{"compound": "Gd-doped rutile TiO2 with 1 Gd replacing Ti and 1 interstitial H per 16 formula units", "system": "most stable of the configurations considered, sp. gr. P1, a ≤ b (ideal rutile axes), single domain at 0 K, cell fixed at its stress-free shape and volume", "method": "DFT (PBEsol)", "remark": "the same calculation in r2SCAN+rVV10 missed its lab check; the rutile cell can't hold a distortion that may lower it; the cell is polar, so this may be a frozen ferroelectric's response; undoped rutile TiO2 comes out much too soft", "isotropic average of the static dielectric tensor": 196, "static κ along the a axis": 141, "static dielectric constant along b": 183, "static dielectric tensor component ε_cc": 263}
{"compound": "2H-MoS2", "space_group": "P63/mmc, hexagonal", "system": "Ti_Mo, total magnetic moment 1 μB for q = -1 and 0 μB for q = -2", "method": "DFT (r2SCAN)", "remark": "an unsure charge correction; such values missed their lab check", "lattice relaxation energy in charge state -1, starting from the relaxed structure of charge state -2 [eV]": 0.01, "dimensionless Huang–Rhys coupling constant S for the defect relaxing in charge state -1 from its charge -2 geometry": 0.44, "accepting-mode phonon energy ħΩ for charge state -1, along the -1/-2 configuration coordinate [meV]": 28, "lattice relaxation energy in charge state -2, starting from the relaxed structure of charge state -1 [eV]": 0.01, "dimensionless Huang–Rhys coupling constant S for the defect relaxing in charge state -2 from its charge -1 geometry": 0.44, "accepting-mode phonon energy ħΩ for charge state -2, along the -1/-2 configuration coordinate [meV]": 28}
{"compound": "amorphous In-Zn oxide (In:Zn = 1:1)", "system": "O atom (bonded to 3 In and 1 Zn; 2.92 Å from the defect) at an O vacancy with one H 4.6 Å away (charge -1; as H on metal; the missing O was bonded to 3 In and 1 Zn; the metals nearest to the vacant site are In at 1.7 Å, In at 2.3 Å, In at 2.5 Å, In at 2.5 Å and Zn at 3.5 Å)", "method": "LAK on r²SCAN geometries", "remark": "such values missed their lab check; a learned potential made the glass; it may ionize in a larger cell; metals trap two of the electrons, and in HSE06 such forms are almost never as stable as charge +1; the sign means little, as η is near 1", "C_Q(¹⁷O) [MHz]": -2.57}
{"compound": "ZnF2(110)", "system": "reaction Zn(dmae)* + F* + Hdmae(g) → Zn(dmae)2* + HF(g) (dmae = 2-dimethylaminoethoxide) at a top Zn atom (originally bonded to 5 F), 1.65 nm² cell", "method": "HSE06-D3(BJ)//r²SCAN+rVV10", "remark": "not checked against measurements; a state may be metastable", "reaction energy of the ligand uptake step [eV]": -0.51}
{"compound": "c-BP", "system": "Co_i, q = +1, S = 2/2, without phonon–carrier scattering, n_def = 1×10²⁰ cm⁻³", "method": "PBEsol (partly with r²SCAN force constants) + T-matrix and Boltzmann transport", "remark": "the same calculation in r2SCAN missed its lab check on dopants that give free carriers; leaves out scattering by the defect's spin or reorientation; from a small supercell, whose images affect the defect strongly", "LTC at 300 K with a 20 nm boundary MFP [W/(m·K)]": 26.8, "LTC at 300 K with a 100 nm boundary MFP [W/(m·K)]": 59.7, "LTC at 300 K with a 1000 nm boundary MFP [W/(m·K)]": 102}
{"compound": "polar orthorhombic (Pca21) ZrO2 with La on 6.25% of the cation sites and Ta on 6.25% of the cation sites", "system": "(001) film at 0% biaxial strain, one quasi-random Zr28La2Ta2O64 cell, lowest unconstrained path found for polarization reversal in 32 formula units", "method": "HSE06 on r²SCAN+rVV10 geometries", "remark": "not checked against measurements", "ΔE_sw (switching barrier) [meV per formula unit]": 17.4}
{"compound": "amorphous Ga-Zn-O with Ga:Zn = 5:1", "system": "O atom (neighbours Ga at 1.83 Å (which has 4 O), Ga at 1.83 Å (4 O), Ga at 1.98 Å (5 O)), pristine, quenched model 7", "method": "HSE06 ΔSCF on r²SCAN geometries", "remark": "not checked against measurements; a learned potential made the glass", "O 1s core-level shift (CLS) from the mean O binding energy in the pristine film [eV]": 0.36}
{"compound": "tetragonal BaTiO3", "system": "Si_O, site 1b, first shell 2 × Ti at 2.05 Å on average, in the dopant's best-case growth limit, with Si at -0.73 eV and O at -5.08 eV versus their elemental reference phases", "method": "r²SCAN with HSE06 band edges", "remark": "the perfect host is probably unstable at 0 K; a lower state may be missing; an unsure finite-size correction; not checked against measurements", "E_form at the VBM (q = +6) [eV]": -12.77, "midgap formation energy [eV]": -2.85}